{"compound": "CsKTe", "space_group": "F-43m, #216", "method": "DFT-PBEsol", "wavenumber of the lowest-lying optical phonon at the Brillouin zone centre (negative if imaginary) [cm⁻¹]": 77.91, "⟨ε∞⟩": 3.622, "direction-averaged n(0)": 1.903, "extraordinary minus ordinary refractive index": 0.000}
{"compound": "CdNiC2O6", "space_group": "R-3, #148", "system": "+2% (0001) biaxial strain", "method": "hybrid DFT (HSE06)", "wavenumber of the lowest-lying optical phonon at the Brillouin zone centre (negative if imaginary) [cm⁻¹]": 135.3}